Computed values

With LAK on r²SCAN geometries, we obtain for an O atom (neighbours Zn at 1.95 Å (which has 4 O), Zn at 2.06 Å (4 O), In at 2.13 Å (5 O), In at 2.26 Å (4 O); 3.2 Å from the defect) at an O vacancy holding one H (charge 0; as H on metal; the missing O was bonded to 2 In and 1 Ga; nearest metals Ga at 2.0 Å, In at 2.3 Å, In at 2.9 Å, Ga at 3.0 Å and In at 3.5 Å) in low-density amorphous InGaZnO4 (5.24 g/cm³) (remark: a learned potential made the glass; it may ionize in a larger cell; this form is never the stable one in HSE06) a net s spin on the atom (in its PAW sphere) of 0.011 electrons and a net p spin on the atom (in its PAW sphere) of 0.048 electrons.